Formula  Case  Method  Remark  Result
gaseous Co(nbd)(C5H5)  from the crystal with space group C2/c, 8 formula units per primitive cell, an ordered model of a disordered crystal  rev-vdW-DF2  -  magnitude of the molecular dipole 0.27 D; mean r(Co–C) 2.036 Å
amorphous Al2O3 surface with an OH density of 7.2 nm⁻²  inhibitor layer of butylsilane (bound by SiH3(nBu) + H* → SiC4H11* + H2), cell footprint 1.11 nm²  ωB97M-V//r2SCAN+rVV10  r2SCAN+rVV10 missed its lab check on layers' densities and losses; one patch of a glass that a learned potential made; sensitive to the site; the slab has a lower form  differential reaction energy per molecule between coverages of 0 and 0.9 nm⁻² -1.60 eV; differential reaction energy per molecule between coverages of 0.9 and 1.8 nm⁻² -1.63 eV; differential reaction energy per molecule between coverages of 1.8 and 2.7 nm⁻² -1.22 eV; differential reaction energy per molecule between coverages of 2.7 and 3.6 nm⁻² -1.14 eV